| Compound | Space group | Theory | Result |
|---|---|---|---|
| orthorhombic ScIrZn | Cmcm | r2SCAN | scandium 3d density of states at the Fermi energy per eV per scandium atom 0.71; iridium 5d density of states at the Fermi energy per eV per iridium atom 0.30; zinc 3d density of states at the Fermi energy per eV per zinc atom 0.015 |
| trigonal Ba2Zn6In | P-3m1 | r2SCAN | DOS at EF 0.46 per eV per atom |